Crystal	Case	Functional	Remark	Axial ¹⁸³W hyperfine coupling b (A∥ = a + 2b) [MHz]
m-HfO2	W_i defect, charge -1, spin 1/2, about C1 symmetry, nucleus: W with 5 O at 2.11 to 2.28 Å and 2 Hf at 2.55 to 2.58 Å, part of the defect and with the most spin	PBEsol on HSE06 geometries	transition-metal guests' couplings missed their lab check; the orbital term is left out, and may be large; the isotropic part lacks core polarization	-21.6